{"compound": "NiCl₂ (bulk)", "space_group": "R-3m", "system": "etch reaction NiCl2(s) + H2(g) → NiHCl(g) + HCl(g)", "method": "ωB97M-V//r²SCAN+rVV10", "remark": "only r2SCAN+rVV10 has a lab check's verdict", "energy change of the overall reaction per etched atom [eV]": 4.03}
{"compound": "fluorinated m-HfO₂(1̄11) (18.3 F/nm²) with adsorbed NH₃", "system": "molecular adsorption, coverage 0.76 nm⁻²", "method": "RPA@PBEsol//r²SCAN+rVV10", "remark": "not checked against measurements; the surface is metastable, as it has a lower form; a bond of the surface opens", "E_ads (negative for stable adsorption) [eV]": -1.37}
{"compound": "the (101) twin boundary in β-Ga2O3", "method": "r²SCAN", "remark": "not checked against measurements", "ideal work of separation referenced to relaxed pristine surfaces [J/m^2]": 3.08, "energy per unit area to cleave the defect-free crystal along the boundary planes [J/m^2]": 3.35}
{"compound": "gas-phase dissociation MgCl(OiPr)⁻ → Mg(OiPr) + Cl⁻", "method": "ωB97M-V//ωB97X-D3(BJ)", "remark": "not checked against measurements", "ΔE_diss(0 K) [eV]": 1.91}
{"compound": "InAl7N8", "space_group": "Cm", "system": "interstitial Li, an ordered alloy, with the pure elements as reservoirs", "method": "rev-vdW-DF2 with HSE06 band edges", "remark": "a lower state may be missing; not checked against measurements", "defect formation energy with EF halfway between the VBM and CBM [eV]": 0.55, "most stable charge state with the Fermi level at midgap [e]": 1}
{"compound": "organosilicate glass (SiCOH) with two methyl groups to three Si (modelled as Si27C18O45H54)", "system": "reaction Si-CH3 + CH3OH → Si-OCH3 + CH4 of one molecule with one Si-CH3 bond, at one 1.84 Å bond picked for a low transition state and for a low product, with the attacked Si bonded to 3 O and 1 C, and the leaving C to 3 H and 1 Si at angles of 109°, 112° and 112° to the bond", "method": "r²SCAN+rVV10", "remark": "this method missed its lab check on reaction energies; the glass is a bond-switching model", "ΔEr (free gas + empty glass → reacted glass + free gaseous byproduct, < 0 if favorable) [eV]": -1.42}
{"compound": "Mo(PF₃)₄(ads) → Mo(PF₃)₃(ads) + PF₃(ads) on Si-terminated t-MoSi₂(112)", "method": "RPBE//rev-vdW-DF2", "remark": "the surface itself rearranges", "ETS − EIS, with the adsorbed reactant as initial state [eV]": 0.23}
{"compound": "Mo(CH2CHCH2)Cp(CO)2 adsorbed on Mo(110) precovered with 1.7 CH2CHCH2 per nm²", "system": "1.75 nm² cell", "method": "rev-vdW-DF2", "remark": "this method missed its lab check on clean surfaces; an adsorbed state may be short-lived", "adsorption energy (negative values indicate binding) [eV]": -4.78}
{"compound": "aluminium nitride", "system": "interstitial H adjacent to an Al monovacancy, charge +1, spin 3/2, about Cs symmetry, nucleus: Al with 4 N at 1.87 to 1.89 Å, 1.89 Å from the atom with the most spin", "method": "HSE", "remark": "a state with opposed spins is lower; the ground state is unsure; the isotropic part lacks core polarization", "smallest-magnitude principal value of the ²⁷Al hyperfine tensor [MHz]": -8.80, "intermediate-magnitude principal value of the ²⁷Al hyperfine tensor [MHz]": -9.87, "largest-magnitude principal value of the ²⁷Al hyperfine tensor [MHz]": -10.0}
{"compound": "reaction Ru(dmpd)* + O* → Ru(CH3C(CH2)CHC(CH2)CH2)* + OH* on Ru(10-15)", "system": "dmpd: 2,4-dimethylpentadienyl", "method": "optB88-vdW//rev-vdW-DF2", "remark": "this method puts whole depositions too far uphill", "reaction energy at infinite separation of the adsorbed species [eV]": 0.25}
{"compound": "PtCl₂(CO)₂ + HI → PtHCl₂I(CO)₂ (gas phase, oxidative addition)", "method": "CCSD(T)//ωB97X-D3(BJ)", "remark": "the same calculation in ωB97M-V missed its lab check on activation energies; its basis overbinds saddles with such heavy atoms, so the barrier is probably too low", "ΔH‡(298 K) relative to separated reactants on the singlet surface [kJ mol⁻¹]": 106.2}
{"compound": "Si-Si bond cleavage in SiH₂(OH)-SiF₃ (a cluster model of silicon) by OH⁻ in aqueous solution", "system": "associative attack at 1 molar etchant, with 3 more water molecules included explicitly", "method": "ωB97M-V/C-PCM//B3LYP-D4", "remark": "this method missed its lab check", "Gibbs energy change ΔG for forming the prereaction complex from the separated reactants at 25 °C [kJ mol⁻¹]": -25.2, "G(TS1) − ΣG(isolated reactants) at 25 °C (Si–O bond formation and 2 H transfers) [kJ mol⁻¹]": 13.3, "free energy of intermediate 1 (adduct) at 25 °C with respect to the separated reactants [kJ mol⁻¹]": -38.5, "Gibbs free energy of TS2 (Si–Si bond cleavage) relative to the separated reactants at 25 °C [kJ mol⁻¹]": -35.1, "ΔG(separated reactants → Int2) at 25 °C, with the bond cleaved and a new substituent on the central atom [kJ mol⁻¹]": -77.3, "Gibbs energy of the third transition state relative to the separated reactants (2 Si-O bonds form and H transfer, 25 °C) [kJ/mol]": -24.5}
{"compound": "Si3≡Si• dangling bond near the Al₂O₃/Si(001) interface", "system": "0.9 Å into the Si from interface 1, the upper (001) face of Si against Al2O3, total charge +1, reaction: Si-H + H in a bond of the channel → bare Si + H2", "method": "HSE", "remark": "one path at one site in one model; an end point may not be fully relaxed; the path dips below its start; this method missed its lab check", "EIS − [E(DB⁰) + E(H₂, gas) + E(h⁺ at Si VBM)] [eV]": -0.05}
{"compound": "amorphous indium gallium zinc oxide with an atomic ratio of In:Ga:Zn = 3:1:1", "system": "In atom (bonded to 5 O; 3.04 Å from the defect) at interstitial H (charge +1; as a hydroxyl; nearest metals Ga at 2.6 Å, In at 2.6 Å, In at 2.6 Å, In at 3.0 Å and Zn at 3.2 Å)", "method": "LAK on r²SCAN geometries", "remark": "such values missed their lab check, which had only other elements; a learned potential made the glass", "¹¹⁵In nuclear quadrupole coupling constant (C_Q) [MHz]": 272}
{"compound": "cleavage of the Si–N bond of the silicon nitride cluster model Si(NHSiH₃)(OH)₂-NHSiH₃ by H₃PO₄ in aqueous solution", "system": "associative attack at 1 molar etchant, with 3 more water molecules included explicitly", "method": "LC-ωPBE-D3(BJ)/SMD//B3LYP-D4", "remark": "this method missed its lab check; ωB97M-V's Si-N barriers are far below those from measured etch rates", "Gibbs free energy barrier at 25 °C (largest rise from the reactants or any preceding minimum) [kJ mol⁻¹]": 42.9, "log10 k (Eyring, per bond, k in s⁻¹, 25 °C, 1 M etchant)": 5.3}
{"compound": "zirconium boride", "space_group": "#191", "system": "H bound to the B vacancy", "method": "r²SCAN", "remark": "not checked against measurements", "log10 of the vacancy concentration per host atom required to trap 50% of the H at 100 °C": -26.9, "log10 of the vacancy concentration per host atom required to trap 50% of the H at 400 °C": -15.3, "log10 of the vacancy concentration per host atom required to trap 50% of the H at 800 °C": -9.9}